Computed values

We ran HSE06 hybrid DFT on the complex formed by substitutional Mn on the Ga site and substitutional Al on the Ga site (MnGa–AlGa) in wurtzite GaN (charge -1, spin 5/2, about C1 symmetry, nucleus: Ga with 4 N at 1.90 to 1.96 Å, 3.2 Å from the atom with the most spin, mean of 2 alike) (remark: the isotropic part lacks core polarization) and found that its isotropic hyperfine parameter a(⁶⁹Ga) is 8.56 MHz and its ⁶⁹Ga anisotropic hyperfine parameter b (A∥ = a + 2b) is 0.56 MHz.
When Be on Ga's site next to Ge on Ga's site in β-Ga2O3 [C2/m] (charge +1, spin 1/2, on the Ga site with 4 O at a mean 1.84 Å and the Ga site with 4 O at a mean 1.84 Å, about C1 symmetry, nucleus: Ga with 6 O at 1.91 to 2.09 Å, 2.09 Å from the atom with the most spin) is calculated with r2SCAN on HSE06 geometries (remark: the isotropic part lacks core polarization; in a test radical the isotropic part was over 25% off the all-electron value), the isotropic hyperfine parameter a(⁶⁹Ga) is -53.1 MHz and the ⁶⁹Ga anisotropic hyperfine parameter b (A∥ = a + 2b) is -1.17 MHz.